DFT results

We ran r2SCAN molecular dynamics on one impact of a neutral 25 eV Ar atom on pristine molybdenum (110) surface (launched straight down at a 0 K slab, toward a spot 0.1 Å from the highest Mo atom, on a line 0.10 Å from a top Mo and 1.47 Å from another Mo 2.1 Å below the top, depths counted down from the highest host atom, negative values lying above it) (remark: one trajectory, not a mean) and found that its distance from the projectile to its nearest atom (at 1.2 fs) is 4.17 Å, its distance from the projectile to its nearest atom (at 7.1 fs) is 3.52 Å, its distance from the projectile to its nearest atom (at 13 fs) is 2.87 Å, its distance from the projectile to its nearest atom (at 19 fs) is 2.22 Å, its distance from the projectile to its nearest atom (at 25.5 fs) is 1.62 Å and its distance from the projectile to its nearest atom (at 28.5 fs) is 1.52 Å.

We ran r2SCAN molecular dynamics on one impact of a neutral 50 eV Xe atom on fluorinated monoclinic HfO<sub>2</sub>(-111) with 18.3 × 10¹⁴ F atoms/cm² (incidence: normal, impact parameters: 1.14 Å (F, 1.0 Å above origin) and 1.30 Å (Hf, 0.5 Å below origin), slab temperature: 0 K, depth origin: topmost host atom, positive downward) (remark: one trajectory, not a mean) and found that its distance from the projectile to its nearest atom (at 49.6 fs) is 1.97 Å, its distance from the projectile to its nearest atom (at 53.7 fs) is 2.02 Å, its distance from the projectile to its nearest atom (at 113.8 fs) is 2.44 Å, its distance from the projectile to its nearest atom (at 221.5 fs) is 2.89 Å, its distance from the projectile to its nearest atom (at 310.7 fs) is 3.55 Å and its distance from the projectile to its nearest atom (at 370.5 fs) is 3.72 Å.